DFT results

monoclinic HfO2 (P21/c, no. 14), molybdenum substitutional on hafnium (Mo(Hf)), charge 0, spin 1, about C1 symmetry, nucleus: Hf with 7 O at 2.04 to 2.24 Å, 3.41 Å from the atom with the most spin
functional: PBEsol on HSE06 geometries
N↑ − N↓ in the atom's Voronoi cell: 0.004 electrons

4H-SiC, vacancy–fluorine defect pair (Vac(Si)–F(C)), 4H polytype, charge -2, spin 1/2, on the hexagonal site of Si and the quasi-cubic site of C, about C1 symmetry, nucleus: F with 1 Si at 1.63 Å, part of the defect, 2.75 Å from the atom with the most spin
functional: HSE06 hybrid DFT
N↑ − N↓ in the atom's Voronoi cell: 0.013 electrons
p-projected spin magnetization within the atom's PAW sphere: 0.005 electrons

anatase TiO2 (I41/amd, no. 141), copper substitutional on titanium (Cu(Ti)), charge +2, spin 5/2, about Cs symmetry, nucleus: Cu with 6 O at 1.93 to 2.01 Å, part of the defect and with the most spin
functional: DD-PBE0 on HSE06 geometries
remark: a lower, rearranged state exists
N↑ − N↓ in the atom's Voronoi cell: 1.035 electrons

beta-Si3N4 (P63/m, no. 176), nitrogen-on-silicon antisite (N(Si)), charge +2, spin 1/2, about Cs symmetry, nucleus: Si with 4 N at 1.72 to 1.73 Å, 1.72 Å from the atom with the most spin, the higher in isotropic coupling's size of 2 such
functional: HSE06 hybrid DFT
N↑ − N↓ in the atom's Voronoi cell: 0.007 electrons
s contribution to the site's PAW-sphere spin magnetisation: -0.004 electrons
p-projected spin magnetization within the atom's PAW sphere: -0.007 electrons
d-orbital spin population in the atom's PAW sphere: 0.009 electrons

low quartz (SiO2), carbon substitutional on silicon (C(Si)), charge -1, spin 1/2, about C1 symmetry, nucleus: Si with 4 O at 1.61 to 1.63 Å, 2.63 Å from the atom with the most spin
functional: PBEsol on HSE06 geometries
remark: this charge is never the stable one
N↑ − N↓ in the atom's Voronoi cell: 0.006 electrons

Si, tantalum in an interstitial position (Ta(i)), charge +2, spin 3/2, about Td symmetry, nucleus: Si with 4 Si at 2.35 to 2.36 Å, 6.1 Å from the atom with the most spin, mean of 24 alike
functional: PBEsol on HSE06 geometries
remark: sensitive to the k-mesh
N↑ − N↓ in the atom's Voronoi cell: 0.013 electrons

zincblende Si0.5Ge0.5, interstitial silicon (Si(i)), an ordered alloy, charge -1, spin 1/2, about C1 symmetry, nucleus: Si with 3 Ge at 2.34 to 2.56 Å and 1 Si at 2.46 Å, part of the defect, 2.55 Å from the atom with the most spin
functional: DD-PBE0 on HSE06 geometries
remark: the state is in doubt; probably depends on the cell's size
N↑ − N↓ in the atom's Voronoi cell: 0.131 electrons

alpha-Al2O3 (R-3c, no. 167), vacancy–germanium defect pair (Vac(O)–Ge(Al)), charge -2, spin 1/2, about C1 symmetry, nucleus: Ge with 2 O at 2.13 to 2.41 Å and 2 Al at 2.34 to 2.36 Å, part of the defect and with the most spin
functional: HSE06 hybrid DFT
N↑ − N↓ in the atom's Voronoi cell: 0.512 electrons
s contribution to the site's PAW-sphere spin magnetisation: 0.124 electrons
p-projected spin magnetization within the atom's PAW sphere: 0.263 electrons